rVV10 run on tetragonal Ir₁₀NiAg (space group I4/mmm, tetragonal) finished: mean density of states in a window of roughly ±0.4 eV centred on EF = 1.045 states/eV per atom
optB88-vdW run on trigonal ordered TiS₁.₂₅Te₀.₇₅ (space group P3m1, trigonal) finished: mean density of states in a window of roughly ±0.4 eV centred on EF = 0.570 states/eV per atom
PBEsol run on orthorhombic LaPd₂As₂ (space group Fmmm, orthorhombic) finished: mean density of states in a window of roughly ±0.4 eV centred on EF = 0.358 states/eV per atom, largest normal-mode wavenumber at the simulation cell's Brillouin-zone center = 242.2 cm-1
LDA run on monoclinic Y₃ZnCd₂In₆ (space group C2/m, monoclinic) finished: mean density of states in a window of roughly ±0.4 eV centred on EF = 0.390 states/eV per atom